{"compound": "YGaAl6N8", "space_group": "No. 111", "system": "neutral v_N (next to 3 Al and 1 Ga), supercell size: 32 atoms", "method": "GGA-PBEsol", "remark": "doubtful: the moment doesn't fit the electron count, so bands are partly filled on this k-mesh", "total spin magnetic moment of the cell [Bohr magnetons]": 0.728, "largest single-site spin moment (m_max) [Bohr magnetons]": 0.044}
{"compound": "ZrTiCSe", "space_group": "No. 186", "system": "B_C, 1-in-8 replacement", "method": "r2SCAN meta-GGA", "density of states N(E) averaged over approximately EF ± 0.4 eV [states/eV per atom]": 0.277}
{"compound": "CrIr3", "space_group": "Pm-3m", "method": "BLYP", "density of states N(E) averaged over approximately EF ± 0.4 eV [states/eV per atom]": 0.781, "spin polarization ratio near the Fermi energy [%]": 34.52, "largest single-site spin moment (m_max) [Bohr magnetons]": 1.671}
{"compound": "CuGa5Te8", "space_group": "No. 111", "system": "neutral v_Te (next to 3 Ga), 28-atom supercell, referenced to the pure elements", "method": "r2SCAN meta-GGA", "energy of formation [eV]": 2.58}
{"compound": "B2 TiRu", "method": "optB88-vdW", "density of states N(E) averaged over approximately EF ± 0.4 eV [states/eV per atom]": 0.325}
{"compound": "FeCo3Al2", "space_group": "P4/mmm", "system": "neutral Al-on-Fe antisite, 24-atom cell", "method": "GGA-PBEsol", "density of states N(E) averaged over approximately EF ± 0.4 eV [states/eV per atom]": 0.468, "spin polarization ratio near the Fermi energy [%]": 5.61, "total spin magnetic moment of the cell [Bohr magnetons]": 15.48, "largest single-site spin moment (m_max) [Bohr magnetons]": 2.829}
{"compound": "Nb3S4", "space_group": "P63/m", "system": "Pt substituting for Nb, 1 in 12", "method": "GGA-PBEsol", "density of states N(E) averaged over approximately EF ± 0.4 eV [states/eV per atom]": 0.393}
{"compound": "Pb2CdS3", "space_group": "No. 44", "system": "(100) face, 10.6 Å thick layer", "method": "r2SCAN meta-GGA", "average nearest-neighbor distance [Å]": 2.658, "separation of the film's two opposite outermost atomic planes [Å]": 8.273, "shortest interatomic contact [Å]": 2.466}
{"compound": "HgZn7S7Te", "space_group": "No. 6", "method": "GGA-PBEsol", "Voigt–Reuss–Hill shear modulus [GPa]": 28.86, "E_VRH [GPa]": 76.17, "νH": 0.320}
{"compound": "α-PbO2-type GeO2", "space_group": "Pbcn", "method": "HLE16", "E_onset (α = 10 μm⁻¹) [eV]": 4.978, "reflectance at 589 nm [%]": 11.74, "refractive index n (λ = 589 nm)": 2.042, "extinction coefficient at 589 nm": 0.001, "refractive index n (λ = 193 nm)": 2.270, "extinction coefficient at 193 nm": 0.410, "lab value": "GeO2 (amorphous): refractive index = 1.607 (at 589 nm)"}
{"compound": "Sc4CSeS2", "space_group": "I4/mmm", "method": "GGA-PBEsol", "density of states N(E) averaged over approximately EF ± 0.4 eV [states/eV per atom]": 0.351, "Voigt–Reuss–Hill shear modulus [GPa]": 75.26, "E_VRH [GPa]": 183.7, "elastic stiffness constant C11 [GPa]": 267.6, "elastic stiffness constant C12 [GPa]": 31.91, "elastic stiffness constant C13 [GPa]": 36.37}
{"compound": "IrRh", "space_group": "No. 59", "system": "(100) face, 12.1 Å thick layer", "method": "HSE06 hybrid DFT", "remark": "doubtful", "density of states N(E) averaged over approximately EF ± 0.2 eV [states/eV per atom]": 0.894}
{"compound": "Nb", "space_group": "No. 227", "system": "(111) face, 6.6 Å thick layer", "method": "HSE06 hybrid DFT", "WF [eV]": 4.40, "lab value": "Nb (bcc, Im-3m): work function = 4.36 eV (single crystal, (111) face)"}
{"compound": "IrPdCuGa", "space_group": "No. 216", "system": "neutral v_Pd, supercell size: 32 atoms", "method": "r2SCAN meta-GGA", "density of states N(E) averaged over approximately EF ± 0.4 eV [states/eV per atom]": 0.425}
{"compound": "CoTeS", "space_group": "P3m1", "method": "rMS-RPBEl", "remark": "doubtful: it includes the strain energy of another functional's geometry", "formation enthalpy [eV/atom]": -0.20}
{"compound": "V15Ru", "space_group": "No. 221", "system": "Fe_V (site 4 of 4), 1-in-30 replacement", "method": "HSE06 hybrid DFT", "density of states N(E) averaged over approximately EF ± 0.4 eV [states/eV per atom]": 1.039}
{"compound": "ZrTiTe4", "space_group": "P2/m", "system": "Co substituting for Ti, 1 in 4", "method": "optB86b-vdW", "remark": "doubtful: it includes the strain energy of another functional's geometry", "substitution energy [eV]": 2.39}
{"compound": "VInO3", "space_group": "No. 161", "method": "TM", "density of states N(E) averaged over approximately EF ± 0.4 eV [states/eV per atom]": 0.279, "spin polarization ratio near the Fermi energy [%]": 98.33, "largest single-site spin moment (m_max) [Bohr magnetons]": 1.814}
{"compound": "SrTaNO2", "space_group": "No. 108", "system": "C_N, 1-in-8 replacement", "method": "GGA-PBEsol", "total spin magnetic moment of the cell [Bohr magnetons]": 1, "largest single-site spin moment (m_max) [Bohr magnetons]": 0.357}
{"compound": "BaSrMg2Bi4", "space_group": "No. 107", "system": "As_Bi (site 2 of 3), 1-in-20 replacement", "method": "r2SCAN+rVV10", "substitution energy [eV]": -0.58}
{"compound": "Au7In6Sb2", "space_group": "No. 164", "system": "neutral v_In (site 3 of 3), supercell size: 45 atoms", "method": "r2SCAN meta-GGA", "density of states N(E) averaged over approximately EF ± 0.4 eV [states/eV per atom]": 0.371}
{"compound": "NaLaSe2", "space_group": "No. 166", "system": "(10-10) face, 12.5 Å thick layer", "method": "HSE06 hybrid DFT", "γ_surf [J/m²]": 0.80}
{"compound": "Na2FeBr4", "space_group": "No. 65", "system": "Cl_Br (4-fold site), 1-in-16 replacement", "method": "DFT-LDA", "total spin magnetic moment of the cell [Bohr magnetons]": 16, "largest single-site spin moment (m_max) [Bohr magnetons]": 3.550}
{"compound": "SrMg2Ag2Sn2", "space_group": "No. 166", "system": "(10-10) face, 5.4 Å thick layer", "method": "GGA-PBEsol", "γ_surf [J/m²]": 0.83}